Computed values

Zr$_{3}$PdPt$_{2}$Zn$_{2}$Al (space group Amm2, #38)
functional: r2SCAN meta-GGA
remark: metallic, and in good metals electrons carry most of the heat
bulk over shear modulus: 2.80
longitudinal sound speed: 4.83 km/s
transverse sound speed: 2.38 km/s
mean sound speed: 2.67 km/s
Debye temperature: 306 K
minimum lattice thermal conductivity: 0.79 W/(m K)

K$_{2}$LaAcO$_{4}$ (space group P2/m, #10)
functional: r2SCAN meta-GGA
electron density of states mass: 0.63 m_e
effective density of conduction states at 300 K: 1.3e+19 per cm³
distance to the next conduction band: 0.00 eV
hole mass: 1.9 m_e
hole density of states mass: 2.2 m_e
effective density of valence states at 300 K: 8.4e+19 per cm³